## triclinic InAlSe2(010) surface in #2, t_film = 10.1 Å
PBEsol results
surface energy per unit area: 0.2 J m⁻²

## BaPbTa2O6 in P4/mmm
PBEsol results
cell volume per atom: 13 Å^3/atom

## SnSi5C4Ge2 in Pm, neutral Si vacancy (site 3 of 5), 24-atom cell
r²SCAN results
average outward displacement of the defect's nearest neighbors: 0.021 Å
greatest distance moved by any host atom: 1.887 Å

## fergusonite YNbO4 in C2/c, K substituting for Y, 1 in 4
r²SCAN results
net μ_spin per cell: 2 Bohr magnetons
largest atomic spin magnetic moment: 0.490 Bohr magnetons